{"formula": "O interstitial in amorphous Ga-Zn-O (Ga:Zn = 1:5)", "case": "at a site where it rests at charge 0 as a peroxide ion, with O bonded to Zn at 1.90 Å, Zn at 1.97 Å, and O bonded to Zn at 2.07 Å, Zn at 2.08 Å", "xc": "HSE06 (relaxed in HSE06)", "remark": "a learned potential made the glass; not checked against measurements, and a related check on crystals missed; one site in one model", "effective correlation energy U [eV]": -1.24}
{"formula": "an O vacancy near the interface of amorphous HfO2 on amorphous Al2O3", "case": "1.9 Å into the amorphous Al2O3 from interface 2, at a site bonded to 3 Al + 1 Hf", "xc": "r2SCAN", "remark": "one site in one model; a nearby site is lower; a lower state of another sort isn't counted; not converged with the cell's size; a lower structure may be missing; the same calculation in HSE06 missed its lab check", "effective correlation energy U (charge +1) [eV]": -1.29}